Computed values

crystal, space group, case, functional, remark, result
indium gallium zinc oxide, R3m, interstitial argon atom (Ar_i), DD-RSH-CAM, -, "shortest Ar–Zn bond length, q = +2 2.41 Å; shortest Ar–Zn bond length, q = 0 2.33 Å"
F-terminated amorphous SiO2 (4.1 F nm⁻²), -, "O atom (in C4H12HfO4; bonded to C and Hf; one of 3 alike) of reacted Hf(OMe)4 (split into C3H9HfO3 (on O) and CH3O (on Si)), surface coverage 0.69 nm⁻²", HSE06 ΔSCF on r2SCAN+rVV10 geometries, "not checked against measurements; one small patch, and a learned potential made the glass; the surface is metastable, as it has a lower form; other products may be lower", O 1s core-level shift (CLS) from the O with bonded neighbors C and Hf in an isolated Hf(OMe)4 molecule -0.02 eV